With DFT (PBEsol), we obtain for Hg5S2Se2Te in Imm2 (+1.5% shear strain between [010] and [100]) an energy relative to the unstrained cell of 0.147 meV/atom and a shear stress of 0.111 GPa.
With DFT (PBE), we obtain for Ba₂SrZr₂SnO₉ in P3m1, No. 156 ((0001) biaxial strain, ε = +2%) a calculated smallest direct gap of 3.828 eV.